{"formula": "Rb3LiZn2Mo4O16", "sg": "I-42d", "xc": "HSE06", "calculated band gap Eg [eV]": 5.7}
{"formula": "monoclinic SrCa2GeS4", "sg": "P21/c", "xc": "DD-r²SCANH with spin-orbit coupling", "calculated band gap Eg [eV]": 3.0}
{"formula": "HfTe3O8", "sg": "Ia-3", "xc": "HSE06", "calculated band gap Eg [eV]": 5.3}
{"formula": "tetragonal NbSiBi", "sg": "P4/nmm", "xc": "r2SCAN", "calculated band gap Eg [eV]": 0.0}
{"formula": "Li2Zn3S4", "sg": "P-42m", "xc": "r2SCAN", "calculated band gap Eg [eV]": 2.9}
{"formula": "rhombohedral Mg23RuMo8O48", "sg": "R3", "xc": "HSE06", "calculated band gap Eg [eV]": 1.7}
{"formula": "triclinic TiO3H4F2", "sg": "P-1", "xc": "HSE06", "calculated band gap Eg [eV]": 4.4}
{"formula": "rhombohedral Ba2ZrNbO6", "sg": "R-3", "xc": "HSE06", "calculated band gap Eg [eV]": 1.7}
{"formula": "tetragonal Bi2OSe2", "sg": "P4/nmm", "xc": "HSE06", "calculated band gap Eg [eV]": 1.1}
{"formula": "Bi2RhIrSe2", "sg": "P21", "xc": "HSE06", "calculated band gap Eg [eV]": 0.7}
{"formula": "trigonal Li7Zr4N7", "sg": "P3m1", "xc": "HSE06", "calculated band gap Eg [eV]": 1.2}
{"formula": "orthorhombic Na2CrO4", "sg": "Cmcm", "xc": "revTPSS", "calculated band gap Eg [eV]": 2.9}
{"formula": "orthorhombic Cd2Si2SbAs3", "sg": "P2221", "xc": "r²SCAN+rVV10", "calculated band gap Eg [eV]": 0.8}
{"formula": "tetragonal Sr10Sb2Te7", "sg": "I-4m2", "xc": "G0W0 with spin-orbit coupling", "calculated band gap Eg [eV]": 1.5}
{"formula": "orthorhombic Ca2Sc2O5", "sg": "Pbam", "xc": "HSE06", "calculated band gap Eg [eV]": 5.0}
{"formula": "tetragonal MgCr5S8", "sg": "I-4m2", "xc": "HSE06", "calculated band gap Eg [eV]": 1.2}
{"formula": "orthorhombic ordered InSb0.75P0.25", "sg": "Pmm2", "xc": "r²SCAN+rVV10", "calculated band gap Eg [eV]": 0.0}
{"formula": "trigonal Ag12Ir11AsS24", "sg": "P-3m1", "xc": "r²SCANh", "calculated band gap Eg [eV]": 0.8}
{"formula": "thorutite (ThTi2O6)", "xc": "HSE06", "calculated band gap Eg [eV]": 4.7}
{"formula": "RbCuBeTe2", "sg": "I-4m2", "xc": "HSE06", "calculated band gap Eg [eV]": 2.2}
{"formula": "tetragonal VSbO4", "sg": "I41/amd", "xc": "HSE06", "calculated band gap Eg [eV]": 2.4}
{"formula": "monoclinic CuGe2P3", "sg": "Cc", "measured": "CuGe2P3 (phase not stated): band gap 0.9 eV (298 K)", "xc": "HSE06 with spin-orbit coupling", "calculated band gap Eg [eV]": 0.6}
{"formula": "rhombohedral Na2Pb2TeSe2", "sg": "R3m", "xc": "r²SCAN+rVV10", "calculated band gap Eg [eV]": 1.3}
{"formula": "monoclinic SnO2", "sg": "P21/c", "measured": "SnO2 (P42/mnm): band gap 3.47 eV (298 K)", "xc": "HSE06", "calculated band gap Eg [eV]": 3.2}